Computed values

PET-MAD-S 1.6 (machine-learned potential) run on TaW2Mo3 (P4/mmm), Ti_Ta center, substituted fraction x = 1/4 finished: energy of substitution = -0.14 eV
HSE06 hybrid DFT run on Au2Cu (I4/mmm), Ag_Au center, substituted fraction x = 1/18 finished: energy of substitution = 0.03 eV
HSE06 hybrid DFT run on Hf3Ir2CuAl3 (P-62m), (10-10) surface, 6.2 Å film (remark: doubtful) finished: electronic density of states near the Fermi level (within about 0.2 eV) = 0.456 states/eV per atom
r2SCAN meta-GGA run on Hg2ZnSTe2 (Cm), As substituting for Te (site 2 of 4), 25% As finished: lattice parameter along the a axis = 14.53 angstrom, unit-cell parameter b = 4.273 angstrom, cell length c = 12.26 angstrom, avg. dopant–NN distance (4 neighbors) = 2.554 angstrom, volumetric strain based on volume per atom = -4.662 %
DFT (PBEsol) run on NiB4 (R-3m), (11-20) surface plane, 7.2 Å thin film finished: work function = 5.16 eV
r2SCAN meta-GGA run on ε-FeSi-type NiSi, Co_Ni center, substituted fraction x = 1/16 finished: energy of substitution = -0.38 eV
AM05 run on Rh4Sn3As (Pm), Pt_Rh center (next to 1 As, 2 Rh and 5 Sn), substituted fraction x = 1/16 (remark: doubtful: it includes the strain energy of another functional's geometry) finished: energy of substitution = -0.19 eV
r2SCAN meta-GGA run on chalcopyrite CuGaSe2, Nb_Ga center, substituted fraction x = 1/10 finished: energy of substitution = 0.91 eV